Calculated properties

With r²SCAN, we obtain for Hf migration by the vacancy mechanism in cubic Sc2O3 (Ia-3) (path: the lowest for long-range travel, on Sc's site, paired with a vacancy of Sc, charge -2) (remark: a rival form or path lies close; not checked against measurements) an activation energy for migration under hydrostatic strain, volume change -1.5% of 3.112 eV, an activation energy for migration under hydrostatic strain, volume change +1.5% of 3.225 eV, an activation energy for migration in the most favorable orientation, (001) biaxial strain of -2% of 2.776 eV, an activation energy for migration in the most favorable orientation, (001) biaxial strain of +2% of 2.908 eV, a migration energy at -1% strain under uniaxial stress along [110], most favorable orientation of 3.084 eV and a migration energy at +1% strain under uniaxial stress along [110], most favorable orientation of 3.120 eV.
Calculations on the Sn–vacancy pair moving on the Nb sublattice in columbium (Im-3m, cubic) (path: the lowest for long-range travel) with PBEsol (remark: this method makes the host too soft in shear; a rival form or path lies close; an unconfirmed saddle; this method missed its lab check) yield an activation energy for migration under hydrostatic strain, volume change -1.5% of 0.791 eV, an activation energy for migration under hydrostatic strain, volume change +1.5% of 0.774 eV, an activation energy for migration in the most favorable orientation, (110) biaxial strain of -2% of 0.742 eV, an activation energy for migration in the most favorable orientation, (110) biaxial strain of +2% of 0.708 eV, a migration energy at -1% strain under uniaxial stress along [100], most favorable orientation of 0.765 eV and a migration energy at +1% strain under uniaxial stress along [100], most favorable orientation of 0.749 eV.